formula; symmetry; functional; density [g/cm³]; experiment
tetragonal aluminum fluoride; #136; DFT (PBEsol); 3.32; AlF3 (R-3c): density 3.197 g/cm³ (293 K)